DFT results

r2SCAN+rVV10 run on antipolar orthorhombic (Pbca) Hf0.5Zr0.5O2 doped with 12.5 cat.% Y, charge-compensated by oxygen vacancies on 3.12% of the O sites, Hf14Zr14Y4O62 SQS supercell, one configuration, matched to the polar phase's (001) plane at 0% biaxial strain, own lowest-energy orientation (remark: not checked against measurements) finished: energy relative to the polar Pca21 film = -1.5 meV per formula unit
DFT (r2SCAN) run on polar orthorhombic ZrO2 with Ce substituting for 12.5% of the cations, Zr28Ce4O64 SQS supercell, one configuration, matched to the polar phase's (111) plane at +2% biaxial strain, own lowest-energy orientation (remark: not checked against measurements) finished: energy relative to the polar Pca21 film = 0.0 meV per formula unit
DFT (LDA) run on polar o-HfO2 with 6.25% of the cations replaced by Er and 1.56% of the O sites left vacant as compensation, Hf30Er2O63 SQS supercell, one configuration, matched to the polar phase's (111) plane at -2% biaxial strain, own lowest-energy orientation (remark: not checked against measurements) finished: energy relative to the polar Pca21 film = -0.7 meV per formula unit
HSE06 on r2SCAN+rVV10 geometries run on Ga-doped m-ZrO2 (P21/c), 6.25 cat% Ga, with 1.56% compensating O vacancies, Zr30Ga2O63 SQS supercell, one configuration, matched to the polar phase's (111) plane at +2% biaxial strain, own lowest-energy orientation (remark: not checked against measurements) finished: energy relative to the polar Pca21 film = 4.9 meV per formula unit
DFT (LDA) run on polar o-Hf0.5Zr0.5O2 with 3.12% of the cations replaced by Be and 1.56% of the O sites left vacant as compensation, Zr16Hf15BeO63 SQS supercell, one configuration, matched to the polar phase's (001) plane at -2% biaxial strain, own lowest-energy orientation (remark: not checked against measurements) finished: energy relative to the polar Pca21 film = -25.2 meV per formula unit
HSE06 on r2SCAN+rVV10 geometries run on antipolar orthorhombic (Pbca) Hf0.5Zr0.5O2 doped with 12.5 cat.% Sc, charge-compensated by oxygen vacancies on 3.12% of the O sites, Hf14Zr14Sc4O62 SQS supercell, one configuration, matched to the polar phase's (111) plane at +2% biaxial strain, own lowest-energy orientation (remark: not checked against measurements; the polar phase is strongly distorted) finished: energy relative to the polar Pca21 film = -2.3 meV per formula unit
DFT-PBEsol run on polar orthorhombic (Pca21) HfO2 with Y on 6.25% of the cation sites and compensating vacancies on 1.56% of the O sites, clamped to the polar phase's (111) plane at 0% biaxial strain, in its own lowest orientation, one quasi-random Hf30Y2O63 cell (remark: not checked against measurements) finished: energy relative to the polar Pca21 film = 0.0 meV per formula unit
DFT (LDA) run on polar orthorhombic (Pca21) HfO2 with Mg on 6.25% of the cation sites and compensating vacancies on 3.12% of the O sites, clamped to the polar phase's (111) plane at +2% biaxial strain, in its own lowest orientation, one quasi-random Hf30Mg2O62 cell (remark: not checked against measurements) finished: energy relative to the polar Pca21 film = -1.4 meV per formula unit